{"compound": "AlInPAs", "space_group": "R3m, #160", "method": "DFT-PBEsol", "elastic Debye temperature [K]": 329.8}
{"compound": "ZnCd₃SeTe₃", "space_group": "Pmm2, #25", "method": "Stillinger-Weber (force field)", "bulk modulus [GPa]": 47}